{"compound": "Rb2CaYbBi2", "space_group": "P-4m2", "method": "r²SCAN+rVV10", "slope of E_g versus pressure [meV/GPa]": 57.2, "computed band-gap deformation potential dE_g/d ln V [eV]": -1.08, "computed dE_g^dir/d ln V [eV]": -1.14, "bulk modulus of elasticity [GPa]": 18.8}
{"compound": "HfZrTiNi2Pd2As4", "space_group": "Pm", "method": "DFT (r2SCAN)", "Drude plasma energy ħΩ_p [eV]": 0.95, "rms band velocity at the Fermi level [×10⁵ m/s]": 1.95, "ρλ [×10⁻¹⁶ Ω m²]": 117, "smallest principal plasma frequency [eV]": 0.72, "Drude plasma energy (maximum over directions) [eV]": 1.09, "product of resistivity and electron mean free path along the most favourable axis [×10⁻¹⁶ Ω m²]": 92.7}